Calculations on SrMgAsH [P3m1] with r²SCAN yield a hole effective mass mh* harmonically averaged over directions of 0.473 m0.
With PBEsol+D3(BJ)+U, we obtain for MgZn3S2Te2 [C2] a hole effective mass mh* harmonically averaged over directions of 0.384 m0.
With rVV10, we obtain for Cd4Br5Cl3 [Pm] (remark: doubtful) a hole effective mass mh* harmonically averaged over directions of 1.882 m0.
With optPBE-vdW, we obtain for Te4Sb3AsSe2 [Cm] (remark: doubtful: the gap is so narrow that the bands may be inverted) a hole effective mass mh* harmonically averaged over directions of 0.274 m0.